Calculated properties

potassium rubidium scandium telluride KRb₂Sc₃Te₆ in Cm; DFT (r2SCAN) (remark: doubtful); hole effective mass (harmonic mean over directions) 0.364 m_e
ZnSnTeO$_{6}$ in P312, no. 149; PBEsol+D3(BJ)+U (remark: doubtful); hole effective mass (harmonic mean over directions) 3.291 m_e